| formula | symmetry | theory | result |
|---|---|---|---|
| YNi2Zn5 | Immm | DFT-r2SCAN | states at the Fermi level 0.44 per eV per atom |
| Cs3Ag3Ta2S8 | C2 | r2SCAN+rVV10 | electron density of states mass 1.3 m_e; effective density of conduction states at 300 K 3.7e+19 per cm³; distance to the next conduction band 0.20 eV; hole mass 2.2 m_e; hole density of states mass 4.7 m_e; effective density of valence states at 300 K 2.6e+20 per cm³ |
| CsInGa2I8 | R-3 | r2SCAN+rVV10 | band centre from the valence band top (filled shells, Ga 4s) -7.28 eV; electrons per atom (filled shells, Ga 4p) 1.8; electrons per atom (filled shells, I 5p) 5.2; band centre from the valence band top (filled shells, I 5p) -1.87 eV |
| rhombohedral Y2Fe17N3 | - | DFT-r2SCAN | field gradient Vzz (Y) 5.31 ×10²¹ V/m²; field gradient's asymmetry (Y) 0.00; field gradient Vzz (N) -1.68 ×10²¹ V/m²; field gradient's asymmetry (N) 0.09; quadrupole coupling size (N) 0.831 MHz; highest NQR line (N) 0.642 MHz |
| Mn2SnSe4 | Pnma | r2SCAN+rVV10 | mean Bader basin volume (Mn) 12.8 Å³; mean Bader basin volume (Sn) 20.7 Å³; mean Bader basin volume (Se) 31.0 Å³ |
| Pd5Sn | C2/m | DFT-r2SCAN | elastic constant (C11) 249 GPa; elastic constant (C12) 158 GPa; elastic constant (C13) 124 GPa; elastic constant (C22) 214 GPa; elastic constant (C23) 146 GPa; elastic constant (C33) 249 GPa |
| TlAg2CaF8 | P2/m | DFT-r2SCAN | field gradient Vzz (Tl) -15.1 ×10²¹ V/m²; field gradient's asymmetry (Tl) 0.99; field gradient Vzz (Ag) 10.1 ×10²¹ V/m²; field gradient's asymmetry (Ag) 0.66; field gradient Vzz (Ca) -1.14 ×10²¹ V/m²; field gradient's asymmetry (Ca) 0.55 |
| benitoite-type KCdP3O9 | - | r2SCAN+SOC | valence spin splitting 0.00 meV; conduction spin splitting 0.00 meV |